Calculated properties

PBEsol run on YScMn2CSi2 (No. 8) finished: density of electronic states g(E) within roughly 0.2 eV on either side of the Fermi level = 0.627 states/eV per atom, spin polarisation of the electronic states near the Fermi level = 13.40 %, G_VRH = 73.80 GPa, aggregate Young's modulus Y (VRH) = 189.6 GPa, maximum local spin moment = 0.743 μB, Hill-averaged Poisson ratio = 0.284
r2SCAN+rVV10 run on ScNi2Ga (No. 225), (110) face, 6.3 Å film finished: density of electronic states g(E) within roughly 0.2 eV on either side of the Fermi level = 0.646 states/eV per atom
LDA run on NiCuAl (No. 107), (110) face, 8.2 Å film finished: density of electronic states g(E) within roughly 0.2 eV on either side of the Fermi level = 0.499 states/eV per atom
vdW-DF-cx run on Sn4Bi2P (R-3m) finished: density of electronic states g(E) within roughly 0.2 eV on either side of the Fermi level = 0.461 states/eV per atom, G_VRH = 20.83 GPa, aggregate Young's modulus Y (VRH) = 54.45 GPa, elastic stiffness c11 = 80.79 GPa, elastic stiffness c12 = 35.99 GPa, elastic stiffness c13 = 33.88 GPa